Compound & Symmetry & System & Theory & Remark & Result \\
\hline
monoclinic Ga$_{2}$O$_{3}$ & - & point defect $\mathrm{Pb_{Ga}}$, on Ga bonded to 6 O at 2.00 Å on average, magnetization 0 μB per cell at charge +1 and 1 μB per cell at charge 0 & DD-r2SCAN & one charge is never the lowest (negative U); the host also self-traps holes; from an extrapolated curve; such barriers missed their lab check, and real ones can be far lower & Marcus hole-capture barrier, q = 0 1.54 eV \\
amorphous In-Ga-Zn oxide (In:Ga:Zn = 4:1:1) & - & O atom (bonded to 3 In and 1 Zn at 2.00 to 2.17 Å), defect-free, quenched sample 6 & LAK on r2SCAN geometries & such values missed their lab check; a learned potential made the glass & ¹⁷O NMR quadrupolar coupling parameter C_Q 1.86 MHz \\
IrF* dissociation to Ir* and F* on Ir(111) at a preadsorbed B coverage of 23.3 nm⁻² & - & periodic surface cell of 1.03 square nanometres & harmonic transition-state theory on rev-vdW-DF2 & this method missed its lab check on clean surfaces' barriers; the surface itself rearranges; the search may have missed a lower arrangement of the layer & base-10 logarithm of the forward reaction rate constant in s⁻¹ at 200 °C 2.4; base-10 logarithm of the forward reaction rate constant in s⁻¹ at 300 °C 4.1; base-10 logarithm of the forward reaction rate constant in s⁻¹ at 400 °C 5.3; log₁₀(k_−1/s⁻¹), reverse step, per site with θ = 1 for each reacting adsorbate, T = 300 °C -4.1 \\
HfO$_{2}$:(Y,Nb) in the polar Pca2₁ phase, on 6.25% and 6.25% of cation sites respectively & - & biaxially strained (+2%) (001) film, single Hf$_{28}$Y$_{2}$Nb$_{2}$O$_{64}$ SQS, coherent polarization reversal, O-crossing path through Pbcm (cation planes traversed) & r2SCAN+rVV10 & - & mean anion displacement between the two polarization states, relative to the cations 0.728 Å; effective charge of an anion over its travel -2.09 e \\
GaN & - & $\mathrm{Zn_{Ga}}$-$\mathrm{V_{Ga}}$ complex, total magnetic moment 3 μB for q = -1 and 2 μB for q = -2 & hybrid DFT (HSE06) & the spin is unsure; the pair isn't bound at some charges & (2−/1−) charge transition level above the VBM 1.67 eV; (2−/1−) charge transition level below the CBM 1.55 eV \\
a parallel bilayer of GaS midway between AbbA BccB and AbbA CaaC stacking & - & at -2% biaxial strain, sites lettered from the bottom, anions in capitals & r2SCAN+rVV10 & not checked against measurements & E$_{rel}$ (reference: AbbA BccB stacking) 11.73 meV per unit cell; vdW gap d$_{vdW}$ (atomic plane to atomic plane) 3.320 Å \\
cubic Y2O3 & Ia-3 & Ge on Y's site next to Hf on Y's site, charge -1, spin 1/2, on the Y site with 6 O at a mean 2.28 Å and the Y site with 6 O at a mean 2.28 Å, about C1 symmetry, nucleus: O with 3 Y at 2.18 to 2.24 Å, 2.95 Å from the atom with the most spin & hybrid DFT (HSE06) & - & smallest-magnitude principal value of the ¹⁷O hyperfine tensor -6.95 MHz; intermediate-magnitude principal value of the ¹⁷O hyperfine tensor -7.28 MHz; largest-magnitude principal value of the ¹⁷O hyperfine tensor -15.3 MHz; core-polarisation term of the isotropic ¹⁷O HFCC 1.89 MHz \\
Si(111)-2×2 with adatoms plus rest atoms, clean & - & surface Si atom (bonded to 3 Si, and to O of the adsorbate; 1.1 Å below the adsorbate-free surface's top heavy atom) beside reacted MoO2Cl2 (split into ClMoO2 (on Si) and Cl (on Si)), adsorbed at a surface density of 0.65 × 10¹⁴ per cm² & HSE06 ΔSCF on r2SCAN+rVV10 geometries & its lab check passed, but had no case like this; the real surface's full reconstruction is left out; other products may be lower; less sure, as electrons probably drifted into a level that the hole pulls down & Si 2p3/2 binding energy (referenced to the vacuum level of the adsorbate-free surface, calibrated to one measured line) 104.84 eV; Si 2p3/2 BE shift from the substrate signal 0.74 eV \\